Simulation summary

## a free-standing (-111) film of 6 cation layers cut from monoclinic (P21/c) ZrO2, 2×1 cell, bare, doped with 2 Y for Zr and 1 O vacancy per 89 Å² cell, dopants in the second cation layer
one-shot HSE06 on r²SCAN+rVV10 orbitals and geometries results
remark: the same calculation in r2SCAN+rVV10 missed its lab check; includes a move of the O vacancy to the surface
E_seg(Y) relative to the slab's central layers (negative means segregation is preferred): -0.288 eV per Y

## m-Hf0.5Zr0.5O2 (001) slab in vacuum (P21/c, 6 cation layers), alternate Hf and Zr planes, 2×1 cell, no passivation, 2 Y for Hf and 1 V_O per 53 Å² of cell area, dopants in the topmost cation layer of the face with the lower vacuum level before doping
one-shot HSE06 on r²SCAN+rVV10 orbitals and geometries results
remark: the same calculation in r2SCAN+rVV10 missed its lab check
E_seg(Y) relative to the slab's central layers (negative means segregation is preferred): -0.714 eV per Y